Calculated properties

At the HSE06 level, polar orthorhombic HfO<sub>2</sub> (space group 29) with a cation-site Ce fraction of 6.25% (stress-free, one quasi-random Hf30Ce2O64 cell) shows a mean strain-clamped static permittivity, electronic plus ionic of 22.0, a static dielectric constant for E ∥ a (long axis), clamped cell of 19.3, a low-frequency dielectric constant along [010], clamped cell of 23.6 and an ε<sub>33</sub>^S (static, polar axis c) of 23.0. At the r2SCAN level, lanthanum-doped HfO<sub>2</sub> in the polar Pca2_1 phase, La on 12.5% of cation sites with compensating V_O on 3.12% of O sites (stress-free, one quasi-random Hf28La4O62 cell) shows a mean strain-clamped static permittivity, electronic plus ionic of 24.6, a static dielectric constant for E ∥ a (long axis), clamped cell of 23.1, a low-frequency dielectric constant along [010], clamped cell of 24.6 and an ε<sub>33</sub>^S (static, polar axis c) of 26.1.